First-principles data

Compound	Symmetry	System	Method	Remark	Result
Mo atom inserted into amorphous TeO2	-	charge state q = +5, electron chemical potential at midgap, average over the cells' most stable sites	DD-PBE0 on r2SCAN geometries	not checked against measurements; a learned potential made the glass	E_sol (ref. free Mo atom) -6.50 eV
rhombohedral LaAlO3	R-3c	Co on Al's site, net spin 2 μB at charge 0 and 3 μB at charge -1, in a metastable form at charge 0	DD-r2SCAN	a lower electronic state was found; such barriers missed their lab check, and real ones can be far lower	classical barrier to electron trapping by the defect in charge state 0, from configuration-coordinate curves 1.28 eV; Marcus barrier for electron capture in charge state 0 1.49 eV; hole capture barrier from Marcus theory (initial charge state -1) 0.24 eV
amorphous InGaZnO_x (In/Ga/Zn molar ratio 1/1/2)	-	Ga atom (with a share of the trapped electrons; neighbours O at 1.92, 1.94 and 1.95 Å; nearest metal Zn at 2.51 Å; 1.69 Å from the defect) at an O vacancy holding one H (charge -1; as H on metal; the missing O was bonded to 1 Ga and 2 Zn; nearest metals Zn at 1.6 Å, Ga at 1.7 Å, Zn at 2.1 Å, Zn at 3.2 Å and Ga at 3.3 Å)	r2SCAN	not checked against measurements; a learned potential made the glass; it may ionize in a larger cell; metals trap two of the electrons, and in HSE06 such forms are almost never as stable as charge +1; without the cell's charged background, about 0.2 eV higher per unit of positive charge; with the core hole its sign may differ	initial-state Ga 1s core-level binding energy shift relative to the Ga average in the defect-free film -0.27 eV; initial-state contribution to the Ga 1s binding energy shift, referenced to the same atom with no defect present -0.17 eV
the reaction SiH4* → SiH3* + H* on Co/Si-terminated CoSi(100) precovered with 1.3 iPr-amd per nm²	-	1.56 nm² cell, iPr-amd: N,N'-diisopropylacetamidinate	RPBE//rev-vdW-DF2	it may split as it lands; the saddle has no imaginary mode on a rigid slab; the saddle is mainly another motion than the bond's breaking	activation energy from the adsorbed reactant 0.03 eV